First-principles data

Task: estimate the r²SCAN result for NaLiSi2O5·2H2O [C2/c].
Answer: electron mass (at 7° from the normal to the bc plane) 0.57 m_e and electron mass (across that direction) 0.51 m_e

Task: estimate the HSE06 result for Mn3PdO8 [R-3m].
Answer: theoretical band gap 3.03 eV

Task: estimate the r²SCAN+U result for TlFeTc2O8 [P-1].
Answer: volume 17.1 Å³ per atom

Task: estimate the r²SCAN+U+rVV10 result for KLiFe2Cl8 [C2/m].
Answer: electron density of states mass 16 m_e, effective density of conduction states at 300 K 1.7e+21 per cm³, distance to the next conduction band of its spin 0.00 eV, hole mass 4.7 m_e, hole density of states mass 5.6 m_e and effective density of valence states at 300 K 3.3e+20 per cm³

Q: What does r²SCAN give for BaPdRhO6 [P312]?
A: The hole mass (in the ab plane) is 1.3 m_e and the hole mass (along c) is 41 m_e.

Task: estimate the r²SCAN result for Nb6Cr5Mn [Immm].
Answer: mean Bader charge (Nb) 0.41 e, mean Bader charge (Cr) -0.33 e and mean Bader charge (Mn) -0.77 e

Task: estimate the r²SCAN result for Ca2In3Ga2 [C2/m].
Answer: bulk modulus 47 GPa

Task: estimate the r²SCAN result for Mg6AlBi [Amm2].
Answer: states at the Fermi level 0.33 per eV per atom

Q: What does r²SCAN give for Y5BS4 [I4/m]?
A: The electrons per atom (filled shells, Y 4d) is 2.0, the electrons per atom (filled shells, B 2p) is 2.7, the band centre from the Fermi level (filled shells, B 2p) is -1.44 eV, the electrons per atom (filled shells, S 3p) is 4.7 and the band centre from the Fermi level (filled shells, S 3p) is -5.19 eV.

Q: What does r²SCAN give for FePd6Pt3 [P2_1/m]?
A: The mean Bader basin volume (Fe) is 10.4 Å³, the mean Bader basin volume (Pd) is 14.7 Å³ and the mean Bader basin volume (Pt) is 16.6 Å³.

Task: estimate the r²SCAN+rVV10 result for CrTiSe4 [P2/m] (remark: metallic, and in good metals electrons carry most of the heat).
Answer: bulk over shear modulus 1.89, longitudinal sound speed 3.62 km/s, transverse sound speed 2.02 km/s, mean sound speed 2.25 km/s, Debye temperature 242 K and minimum lattice thermal conductivity 0.56 W/(m K)

Q: What does r²SCAN give for Ta4Mo3 [C2/m]?
A: The unscreened plasma energy of free electrons is 6.39 eV, the least unscreened plasma energy over polarisations is 5.21 eV, the lowest plasmon is 14.56 eV, the plasmonic quality −ε1/ε2 at 633 nm is 0.00, the sunlight absorbed by an opaque piece is 36 % and the daylight through a 10 nm film is 19 %.

Task: estimate the HSE06 result for CoP2O7 [P-1].
Answer: sizes of the largest moments within atomic spheres (Co) 0.95 μB

Q: What does r²SCAN+U give for NiRhO4 [Cmmm]?
A: The site moments (Ni) is 1.15 μB and the site moments (Rh) is -0.40 μB.

Q: What does r²SCAN give for BaPd3O4 [Pm-3n]?
A: The volume is 13.3 Å³ per atom.

Q: What does r²SCAN+rVV10 shifted to the HSE06 gap give for Li2Ba4Cd3As6 [Cmcm]?
A: The refractive index at 589 nm (along a) is 3.94, the refractive index at 589 nm (along b) is 3.46 and the refractive index at 589 nm (along c) is 3.43.

Task: estimate the r²SCAN+U+rVV10 shifted to the HSE06 gap result for BiCrO4 [P2_1/c].
Answer: theoretical onset above band gap 0.11 eV, onset of direct absorption at 10 per μm 2.60 eV, direct absorption at 589 nm 0.18 per μm and efficiency of an ideal solar cell 0.5 μm thick by direct absorption 17.9 %

Q: What does r²SCAN give for La2CuGe3 [P-6m2]?
A: The nearest neighbours (Cu–Ge) is 2.49 Å, the nearest neighbours (Ge–Ge) is 2.49 Å and the nearest neighbours (La–Ge) is 3.23 Å.

Q: What does HSE06 give for PtS2 [Pbca]?
A: The theoretical least direct gap is 2.30 eV, the theoretical band gap with spin-orbit coupling is 1.86 eV and the theoretical least direct gap with spin-orbit coupling is 2.21 eV.
Measurements on PtS2 (P-3m1) find a band gap of 0.95 eV (layer-type structure).

Task: estimate the r²SCAN + spin-orbit coupling result for FeRhIrAl [F-43m].
Answer: orbital moments (spins along a, Fe) 0.067 μB, orbital moments (spins along a, Rh) 0.015 μB and orbital moments (spins along a, Ir) 0.065 μB

Q: What does r²SCAN+rVV10 shifted to the HSE06 gap give for C9H9BrO [P2_1/c]?
A: The onset of direct absorption at 1 per μm is 5.00 eV, the theoretical onset above band gap is 0.02 eV, the onset of direct absorption at 10 per μm is 5.09 eV, the direct absorption at 589 nm is 0.00 per μm and the efficiency of an ideal solar cell 0.5 μm thick by direct absorption is 0.0 %.

Q: What does r²SCAN give for MgB [Fmmm]?
A: The field gradient Vzz (Mg) is -0.39 ×10²¹ V/m², the field gradient's asymmetry (Mg) is 0.32, the quadrupole coupling size (Mg) is 1.90 MHz, the highest NQR line (Mg) is 0.559 MHz, the field gradient Vzz (B) is 1.68 ×10²¹ V/m² and the field gradient's asymmetry (B) is 0.03.

Task: estimate the r²SCAN + spin-orbit coupling result for LiPbAuSe2 [P2/c].
Answer: valence spin splitting 0.00 meV, valence spin splitting coefficient α 0.00 eV Å, conduction spin splitting 0.00 meV and conduction spin splitting coefficient α 0.00 eV Å

Q: What does r²SCAN give for SrAuAl [P-6m2]?
A: The absorption of a small sphere in water (400 to 700 nm) is 41 μm²/μm³ and the absorption of a small sphere in water (700 to 1350 nm) is 7.5 μm²/μm³.

Q: What does HSE06 give for K3Ir2H9 [P6_3/mmc]?
A: The theoretical band gap is 3.51 eV.

Task: estimate the r²SCAN result for YCo2Ga3 [Cmcm].
Answer: resistivity times mean free path along worst axis 24.4 ×10⁻¹⁶ Ω m²

Task: estimate the r²SCAN result for Y13Mg2 [P-1].
Answer: elastic constant (C45) 2.5 GPa, elastic constant (C46) 5.5 GPa and elastic constant (C56) 0.1 GPa

Task: estimate the r²SCAN+rVV10 result for AuIn2Se4 [I-4].
Answer: theoretical band gap 0.00 eV

Q: What does r²SCAN give for CaP2S6 [C2/c]?
A: The bulk modulus is 26 GPa.

Task: estimate the r²SCAN result for Ru-99 Moessbauer spectrometry of TaRu6In5 [Cmmm].
Answer: mean isomer shift against Ru metal -0.65 mm/s

Task: estimate the r²SCAN result for Ca2Rh3ZnGa4 [P-4m2].
Answer: quadrupole coupling size (Zn) 10.7 MHz and highest NQR line (Zn) 3.21 MHz

Q: What does r²SCAN give for La2Ir3CuSi4 [P-4m2]?
A: The wavelength (dip in reflectance) is 410 nm and the reflectance (dip in reflectance) is 34 %.